First-principles data

PBEsol gives the Zr(U) defect in U2PtC2 [I4/mmm, no. 139] (1 in 10) a density of states within about 0.4 eV of the Fermi energy of 1.613 states/eV per atom, a degree of spin polarisation around EF of 47.63 %, a net spin magnetisation per cell of 9.269 μ_B and a maximum site-projected spin moment of 0.845 μ_B.
r2SCAN predicts that the Ta(W) defect in Sr2CaWN4 [Pmn21, no. 31] (1 in 4) has an energy of substitution of 0.66 eV.
PBEsol gives the S(C) defect (site 1 of 3) in CrZrTaC3 [Imm2, no. 44] (1 in 15) a lattice parameter a of 3.148 angstrom, a lattice parameter b of 4.517 angstrom, a c lattice constant of 9.379 angstrom, an average bond length at the dopant site (6 nearest neighbors) of 2.427 angstrom and a relative change in volume per atom of 2.752 %.
BEEF-vdW gives Si2CGe [Fmm2, no. 42] a density of states within about 0.2 eV of the Fermi energy of 0.039 states/eV per atom.
mBEEF predicts that the (001) face of Hf6Fe5Ni [Immm, no. 71] (6.6 Å film) (remark: doubtful) has a net spin moment of 0.42 μ_B/atom.
EAM (force field) predicts that W2Mo13 [P-1, no. 2] has an isotropic shear modulus μ (Hill approximation) of 128.5 GPa, an isotropic Young's modulus in the Voigt–Reuss–Hill (VRH) scheme of 334.5 GPa, a Poisson's ratio (Hill) of 0.301, a polycrystalline longitudinal elastic wave velocity vl of 6.297 km/s, a transverse sound velocity vt of the polycrystalline aggregate of 3.359 km/s and a θD from elastic constants of 446.2 K.
PET-OMat-S (machine-learned potential) predicts that Sc4Ni2ZnGa [R-3m, no. 166] has a second-order elastic constant C44 of 31.37 GPa, a Poisson's ratio (Hill) of 0.332, a polycrystalline longitudinal elastic wave velocity vl of 5.115 km/s, a transverse sound velocity vt of the polycrystalline aggregate of 2.563 km/s and a θD from elastic constants of 330.6 K.
r2SCAN gives the (100) face of Rb2RuCl5Br [I4mm, no. 107] (14.1 Å film) a mean distance to the closest neighbouring atom of 2.599 angstrom, a geometric slab thickness excluding atomic radii of 13.90 angstrom and a shortest interatomic distance of 2.311 angstrom.
r2SCAN predicts that the neutral V(P) defect (site 1 of 3) in Al7P6As [Imm2, no. 44] (28-atom cell) (remark: doubtful) has a net spin magnetisation per cell of 0.333 μ_B and a maximum site-projected spin moment of 0.035 μ_B.
PBEsol predicts that Y substituting for La in La2AuZnSi2 [P-6m2] (1 in 8) has a density of states within about 0.4 eV of the Fermi energy of 0.665 states/eV per atom.
LDA gives the Cl(Se) defect (3-fold site) in laitakarite (Bi4Se3) (1 in 12) a calculated energy gap between occupied and unoccupied states of 0.000 eV.
PBEsol predicts that the (10-10) face of NiCuAl4 [P-3m1, no. 164] (9.8 Å film) has an E_surf of 1.23 J/m².
LDA predicts that the Pd(Pt) defect in MnCo3PtNi3 [Pmm2, no. 25] (1 in 4) (remark: doubtful: it includes the strain energy of another functional's geometry) has an energy of substitution of 0.46 eV.
DD-RSH-CAM gives the Se(I) defect (site 1 of 4) in TlAlI4 [P21/c, no. 14] (1 in 16) a calculated largest spacing between adjacent energy levels near the Fermi level of 2.889 eV, a calculated energy gap between occupied and unoccupied states of 2.263 eV, a net spin magnetisation per cell of 1 μ_B and a maximum site-projected spin moment of 0.446 μ_B.
r2SCAN gives TaW3S7Te [P1, no. 1] (remark: doubtful) a density of states within about 0.4 eV of the Fermi energy of 0.253 states/eV per atom.
HSE06 predicts that the (100) surface of WFePt2 [I4/mmm] (7.5 Å film) has a calculated VBM–CBM gap of 0.00 eV.